HSE06 on r²SCAN geometries gives an H atom (neighbours In at 1.79 Å (which has 4 O), In at 2.02 Å (5 O); nearest O at 2.39 and 2.69 Å) at an O vacancy holding two H (charge 0; as two H on metals; the missing O was bonded to 4 In; nearest metals In at 1.9 Å, In at 2.4 Å, In at 2.6 Å, In at 3.5 Å and In at 3.6 Å) in amorphous oxide with a metal composition of In:Ga:Zn = 2:1:1 (remark: such values missed their lab check, which had only other elements; a learned potential made the glass; includes a lasting rearrangement of the glass) a NQCC C_Q for ²H of 0.046 MHz and an asymmetry parameter η of the electric field gradient tensor of 0.64.

HSE06 on r²SCAN geometries gives an H atom (neighbours In at 1.84 Å (which has 4 O), In at 2.05 Å (6 O); nearest O at 2.36 and 2.69 Å) at an O vacancy holding one H (charge +1; as H on metal; the missing O was bonded to 4 In; nearest metals In at 2.1 Å, In at 2.2 Å, In at 2.3 Å, In at 2.6 Å and In at 3.5 Å) in amorphous oxide with a metal composition of In:Ga:Zn = 10:1:1 (remark: such values missed their lab check, which had only other elements; a learned potential made the glass) a NQCC C_Q for ²H of 0.061 MHz and an asymmetry parameter η of the electric field gradient tensor of 0.16.

LAK on r²SCAN geometries predicts that an H atom (of a hydroxyl; nearest O at 1.046 and 1.45 Å; its O has Zn at 1.94 Å (which has 4 O), In at 2.13 Å (6 O), In at 2.31 Å (5 O)) at interstitial H (charge +1; as a hydroxyl; nearest metals Zn at 2.3 Å, Zn at 2.4 Å, In at 2.6 Å, In at 2.6 Å and In at 2.8 Å) in amorphous oxide with a metal composition of In:Ga:Zn = 3:1:2 (remark: such values missed their lab check, which had only other elements; a learned potential made the glass) has a NQCC C_Q for ²H of 0.099 MHz and an asymmetry parameter η of the electric field gradient tensor of 0.08.

LAK on r²SCAN geometries gives an H atom (of a hydroxyl; nearest O at 0.994 and 1.68 Å; its O has Ga at 1.91 Å (which has 4 O), In at 2.22 Å (6 O), In at 2.27 Å (6 O)) at interstitial H (charge +1; as a hydroxyl; nearest metals Ga at 2.3 Å, In at 2.6 Å, In at 2.8 Å, In at 3.0 Å and In at 3.0 Å) in amorphous oxide of In and Ga in the atomic ratio 3:1 (remark: such values missed their lab check, which had only other elements; a learned potential made the glass) a NQCC C_Q for ²H of 0.208 MHz and an asymmetry parameter η of the electric field gradient tensor of 0.07.